{"compound": "holes self-trapped as a peroxide in the +2 charge state in amorphous gallium zinc oxide (Ga:Zn atomic ratio 2:1)", "system": "on atoms within a few Å of an O site at the top of the valence band, originally bonded to Ga at 1.82 Å, Zn at 1.90 Å, Zn at 1.94 Å", "method": "r²SCAN", "remark": "a learned potential made the glass; not checked against measurements, and a related check on crystals missed; a single hole may be bound too weakly; one site in one model; a lower form of another sort isn't counted; the holes would rather be in the valence band", "effective correlation energy U [eV]": -0.76}
{"compound": "O-site N in amorphous In-Ga mixed oxide ([In]:[Ga] = 3:1)", "system": "at an O site originally bonded to In at 2.15 Å, In at 2.16 Å, In at 2.17 Å, In at 2.21 Å", "method": "HSE06 (relaxed in HSE06)", "remark": "a learned potential made the glass; not checked against measurements, and a related check on crystals missed; one site in one model; includes a lasting rearrangement of the glass", "effective correlation energy U [eV]": -0.31}
{"compound": "oxygen vacancy near the interface of silicon (111) with SiO2", "system": "1.0 Å into the amorphous SiO2 from interface 2, at a site bonded to 2 Si", "method": "HSE", "remark": "one site in one model; not converged with the cell's size; this method missed its lab check", "effective correlation energy U (charge +1) [eV]": -2.08}
{"compound": "self-trapped-hole peroxide state (q = +2) in amorphous InGaZnO4 quenched at 270 K/ps", "system": "on atoms within a few Å of an O site at the top of the valence band, originally bonded to Zn at 1.84 Å, Ga at 1.89 Å, Zn at 1.92 Å", "method": "HSE", "remark": "a learned potential made the glass; not checked against measurements, and a related check on crystals missed; a single hole may be bound too weakly; one site in one model", "effective correlation energy U [eV]": -0.09}
{"compound": "peroxide O-O bond arising from self-trapping of holes (net charge +2) in amorphous In-Ga-Zn-O with [In]:[Ga]:[Zn] = 5:1:3", "system": "on atoms within a few Å of an O site at the top of the valence band, originally bonded to Zn at 1.90 Å, Zn at 1.94 Å, Zn at 1.95 Å, In at 2.64 Å", "method": "r²SCAN", "remark": "a learned potential made the glass; not checked against measurements, and a related check on crystals missed; a single hole may be bound too weakly; one site in one model", "effective correlation energy U [eV]": 0.10}
{"compound": "Si dangling-bond defect of the Si_2O≡Si type near the interface of HfSiO4 on Si(001)", "system": "0.7 Å into the Si from interface 1, the upper (001) face of Si against HfSiO4", "method": "TASK", "remark": "one site in one model; the same calculation in HSE06 failed its lab check", "effective correlation energy U (charge 0) [eV]": 0.92}
{"compound": "N on O's site in amorphous In-Ga-Zn oxide (In:Ga:Zn = 1:4:1)", "system": "at an O site originally bonded to Ga at 1.82 Å, Ga at 1.83 Å, Zn at 2.02 Å", "method": "DD-PBE0", "remark": "a learned potential made the glass; not checked against measurements, and a related check on crystals missed; a single hole may be bound too weakly; one site in one model; includes a lasting rearrangement of the glass", "effective correlation energy U [eV]": 0.83}
{"compound": "interstitial H near the interface of Si0.5Ge0.5 strained to Si(001)", "system": "1.4 Å into the Si from interface 1, bonded to 2 Si at charge +1, bonded to 1 Si at charge -1", "method": "TASK", "remark": "one site in one model; the same calculation in HSE06 missed its lab check", "effective correlation energy U (charge 0) [eV]": -0.39}
{"compound": "interstitial H near the interface of amorphous Al2O3 on amorphous InGa3Zn2O8", "system": "2.6 Å into the amorphous Al2O3 from interface 1, bonded to 1 O at charge +1, bonded to 1 Al at charge -1", "method": "HISS", "remark": "one site in one model; the same calculation in HSE06 missed its lab check", "effective correlation energy U (charge 0) [eV]": -3.54}
{"compound": "O2_i molecule in a-In-Ga-Zn-O at an In:Ga:Zn atomic ratio of 1:2:1", "system": "at a site beside a void where it rests at charge 0 as a triplet O2 molecule, with O bonded to no metal, and O bonded to no metal", "method": "HSE", "remark": "a learned potential made the glass; not checked against measurements, and a related check on crystals missed; one site in one model; includes a lasting rearrangement of the glass", "effective correlation energy U [eV]": -0.20}
{"compound": "O-site N in amorphous Ga-Zn mixed oxide ([Ga]:[Zn] = 1:5)", "system": "at an O site originally bonded to Zn at 1.88 Å, Zn at 1.90 Å, Ga at 1.98 Å", "method": "HISS", "remark": "a learned potential made the glass; not checked against measurements, and a related check on crystals missed; a single hole may be bound too weakly; one site in one model; includes a lasting rearrangement of the glass", "effective correlation energy U [eV]": 0.03}
{"compound": "interstitial H near the interface of Si2N2O on Si(001)", "system": "4.5 Å into the amorphous Si2N2O from interface 2, bonded to 1 N at charge +1, bonded to 2 Si at charge -1", "method": "HISS", "remark": "one site in one model; its depth differs with its charge; the same calculation in HSE06 missed its lab check", "effective correlation energy U (charge 0) [eV]": -4.17}
{"compound": "extra H atom at an interstitial site near the amorphous Al2O3/amorphous SiO2 interface", "system": "4.9 Å into the amorphous Al2O3 from interface 2, bonded to 1 O at charge +1, bonded to 2 Al at charge -1", "method": "TASK", "remark": "one site in one model; includes a wider rearrangement of the stack; the H stays a proton, with its electrons on the stack's own atoms; not converged with the cell's size; the same calculation in HSE06 missed its lab check", "effective correlation energy U (charge 0) [eV]": -3.86}
{"compound": "interstitial O in amorphous In-Ga-Zn oxide (In:Ga:Zn = 10:1:1)", "system": "at a site where it rests at charge 0 as a peroxide ion, with O bonded to Zn at 2.00 Å, In at 2.14 Å, and O bonded to In at 2.17 Å, In at 2.41 Å", "method": "HISS", "remark": "a learned potential made the glass; not checked against measurements, and a related check on crystals missed; a single hole may be bound too weakly; one site in one model; a lower form of another sort isn't counted", "effective correlation energy U [eV]": -0.56}
{"compound": "self-trapped holes (a peroxide at charge +2) in amorphous In-Ga-Zn oxide (In:Ga:Zn = 3:1:2)", "system": "on atoms within a few Å of an O site at the top of the valence band, originally bonded to Zn at 1.95 Å, Zn at 2.00 Å, In at 2.08 Å, Zn at 2.39 Å", "method": "HISS", "remark": "a learned potential made the glass; not checked against measurements, and a related check on crystals missed; a single hole may be bound too weakly; one site in one model", "effective correlation energy U [eV]": -1.76}
{"compound": "Si vacancy near the interface of SiO2 on the polar faces of 4H-SiC (model 4)", "system": "3.8 Å into the 4H-SiC from interface 2, the C face, (000-1), of 4H-SiC against SiO2, at a site bonded to 4 C", "method": "TASK", "remark": "one site in one model; the defect moves or rebonds away from this site; the same calculation in HSE06 missed its lab check", "effective correlation energy U (charge +1) [eV]": 0.92, "effective correlation energy U (charge 0) [eV]": -0.98, "effective correlation energy U (charge -1) [eV]": 1.01}
{"compound": "an interstitial O2 molecule in amorphous In-Ga oxide (In:Ga = 1:2)", "system": "at a site beside a void where it rests at charge 0 as a triplet O2 molecule, with O bonded to In at 2.48 Å, and O bonded to no metal", "method": "DD-PBE0", "remark": "a learned potential made the glass; not checked against measurements, and a related check on crystals missed; one site in one model", "effective correlation energy U [eV]": 0.09}
{"compound": "holes self-trapped as a peroxide in the +2 charge state in amorphous indium gallium oxide (In:Ga atomic ratio 1:1)", "system": "on atoms within a few Å of an O site at the top of the valence band, originally bonded to In at 2.04 Å, In at 2.10 Å, In at 2.11 Å", "method": "DD-PBE0", "remark": "a learned potential made the glass; not checked against measurements, and a related check on crystals missed; a single hole may be bound too weakly; one site in one model", "effective correlation energy U [eV]": -0.19}
{"compound": "interstitial O in amorphous In-Ga-Zn-O with an In:Ga:Zn atomic ratio of 2:3:1", "system": "at a site where it rests at charge 0 as a peroxide ion, with O bonded to In at 2.16 Å, In at 2.26 Å, and O bonded to In at 2.16 Å, In at 2.24 Å", "method": "HSE", "remark": "a learned potential made the glass; not checked against measurements, and a related check on crystals missed; a single hole may be bound too weakly; one site in one model", "effective correlation energy U [eV]": -0.24}
{"compound": "extra H atom at an interstitial site near the amorphous Al2O3/amorphous In3GaZn2O8 interface", "system": "3.2 Å into the amorphous Al2O3 from interface 1, bonded to 1 O at charge +1, bonded to 3 Al at charge -1", "method": "TASK", "remark": "one site in one model; the same calculation in HSE06 missed its lab check", "effective correlation energy U (charge 0) [eV]": -3.31}
{"compound": "O-site N dopant in amorphous InGaZnO (In/Ga/Zn = 2/1/1)", "system": "at an O site originally bonded to In at 2.10 Å, In at 2.17 Å, In at 2.19 Å, In at 2.38 Å", "method": "r²SCAN", "remark": "a learned potential made the glass; not checked against measurements, and a related check on crystals missed; a single hole may be bound too weakly; one site in one model; includes a lasting rearrangement of the glass", "effective correlation energy U [eV]": 0.12}
{"compound": "extra H atom at an interstitial site near the amorphous ZrO2/amorphous Al2O3 interface", "system": "5.8 Å into the amorphous ZrO2 from interface 2, bonded to 1 O at charge +1, bonded to 2 Zr at charge -1", "method": "TASK", "remark": "one site in one model; the H stays a proton, with its electrons on the stack's own atoms; the same calculation in HSE06 missed its lab check", "effective correlation energy U (charge 0) [eV]": -1.75}
{"compound": "O2_i molecule in a-In-Ga-Zn-O at an In:Ga:Zn atomic ratio of 4:2:3", "system": "at a site beside a void where it rests at charge 0 as a triplet O2 molecule, with O bonded to no metal, and O bonded to In at 2.59 Å", "method": "HISS", "remark": "a learned potential made the glass; not checked against measurements, and a related check on crystals missed; one site in one model; includes a lasting rearrangement of the glass", "effective correlation energy U [eV]": 0.87}
{"compound": "near-interface Ge dangling bond backed by three Ge, HfO2 on Ge(001)", "system": "0.6 Å into the Ge from interface 2, the lower (001) face of Ge against HfO2", "method": "r²SCAN", "remark": "one site in one model; the same calculation in HSE06 failed its lab check on Si and SiC", "effective correlation energy U (charge 0) [eV]": 0.26}